Calculated properties

rhombohedral bismuth ferrite, (0001) plane strained biaxially by +3%
functional: MACE-MPA-0 (machine-learned potential)
energy difference ΔE with respect to the unstrained lattice: 20.11 meV per atom
avg. in-plane stress (+ = tension): 7.899 GPa

CoNiO2 [P2/m], (100) plane strained biaxially by +0.8%
functional: PET-OMat-S (machine-learned potential)
remark: doubtful
energy difference ΔE with respect to the unstrained lattice: 1.200 meV per atom
avg. in-plane stress (+ = tension): 2.404 GPa

tungsten disulfide (WS2), sheet, under an in-plane biaxial strain of -2%
functional: DFT (PBEsol)
energy difference ΔE with respect to the unstrained lattice: 14.37 meV per atom
average in-plane stress (tensile positive): -4.193 N/m

PtPdSi [F-43m], (001) plane strained biaxially by +1.5%
functional: PET-MAD-S 1.6 (machine-learned potential)
energy difference ΔE with respect to the unstrained lattice: 4.999 meV per atom
avg. in-plane stress (+ = tension): 3.543 GPa

hcp zinc [P63/mmc], +1% [0001] uniaxial strain
functional: r2SCAN meta-GGA
remark: doubtful
energy difference ΔE with respect to the unstrained lattice: 0.613 meV per atom

NiAs-type molybdenum mononitride [P63/mmc], (0001) plane strained biaxially by -0.5%
functional: SevenNet-l3i5 (machine-learned potential)
energy difference ΔE with respect to the unstrained lattice: 0.877 meV per atom
avg. in-plane stress (+ = tension): -2.798 GPa

tin disulfide (SnS2), sheet, under an in-plane biaxial strain of +0.75%
functional: DFT (PBE)
energy difference ΔE with respect to the unstrained lattice: 1.102 meV per atom
average in-plane stress (tensile positive): 0.629 N/m

stannite Cu2CdSnSe4 [I-42m], +1% biaxial strain in the (001) plane
functional: CHGNet 0.3.0 (machine-learned potential)
energy difference ΔE with respect to the unstrained lattice: 0.156 meV per atom
avg. in-plane stress (+ = tension): 0.112 GPa

Ba2YNbO6 [Fm-3m], -4.5% uniaxial strain along [111]
functional: MACE-MPA-0 (machine-learned potential)
energy difference ΔE with respect to the unstrained lattice: 17.23 meV per atom
uniaxial tensile stress (negative in compression): -8.031 GPa

ordered InP0.875As0.125 [Fmm2], (001) plane strained biaxially by -1%
functional: DFT (PBEsol)
energy difference ΔE with respect to the unstrained lattice: 1.424 meV per atom
avg. in-plane stress (+ = tension): -0.895 GPa

TaNb2N3 [Amm2], +3% [010] uniaxial strain
functional: MACE-MPA-0 (machine-learned potential)
energy difference ΔE with respect to the unstrained lattice: 15.10 meV per atom
uniaxial tensile stress (negative in compression): 14.54 GPa

Ni3CuAl4 [R-3m], (0001) plane strained biaxially by +2%
functional: SevenNet-l3i5 (machine-learned potential)
energy difference ΔE with respect to the unstrained lattice: 8.391 meV per atom
avg. in-plane stress (+ = tension): 5.338 GPa